| crystal | space group | case | theory | remark | result |
|---|---|---|---|---|---|
| gaseous (CH2SiH2)3⁺ | - | doublet, cation of: 1,3,5-trisilacyclohexane | ωB97X-D3(BJ) | - | ZPE correction 3.594 eV |
| polar o-phase (Pca21) HfO2 (001) film with 6 layers of metal ions and vacuum on both sides | - | polar c axis, 1×2 cell, 2 OH⁻ on the P+ face, 2 H⁺ on the P− face and 1 Zr_Hf per 52 Å², Zr in the P− surface cation layer | one-shot HSE06 on r²SCAN+rVV10 orbitals and geometries | the same calculation in r2SCAN+rVV10 missed its lab check | segregation energy from the film's middle (negative if favorable) -0.108 eV per Zr |
| one Cs atom on free-standing graphene with a single C vacancy | - | - | HSE06+rVV10 on r²SCAN+rVV10 geometries | the same calculation in r2SCAN+rVV10 missed its lab check | maximum binding energy over all sites, relative to the free atom (positive = bound) 2.82 eV; transition-state energy relative to the isolated atom, for passage through the sheet 8.31 eV; energy at the most stable site relative to an adatom on the pristine sheet -1.17 eV; transition-state energy for passing through the sheet, relative to an adatom on the pristine sheet 9.96 eV |
| Li2CdSn | Fm-3m | r2SCAN-relaxed structure | HSE06 + Boltzmann transport with a constant mean free path | the same calculation in r2SCAN missed its lab check; the lattice has imaginary phonons at 295 K in one or more functionals; the mean Hall coefficient's sign depends on the scattering that is assumed | low-field ordinary Hall constant at 295 K (positive if hole-like) 1.38 ×10⁻¹⁰ m³/C |